{"formula": "Na2TaNbO6", "sg": "R3", "xc": "DFT-PBE", "average electron effective mass [m0]": 0.72}
{"formula": "MgCd2ZnO4", "sg": "Amm2", "xc": "r2SCAN+rVV10", "average electron effective mass [m0]": 0.20}
{"formula": "ordered In₀.₅Al₁.₅O₃", "sg": "R3, no. 146", "xc": "DFT-PBE", "average electron effective mass [m0]": 0.36}
{"formula": "InGa3SbP3", "sg": "R3m", "xc": "PBEsol+D3(BJ)-ATM", "average electron effective mass [m0]": 0.12}